Simulation summary

compound  space group  method  remark  highest phonon wavenumber at q = 0 (without LO–TO splitting) [cm^-1]
rhombohedral Ti2Pt3Zn2  R-3m, No. 166  DFT-PBEsol  without LO-TO splitting  266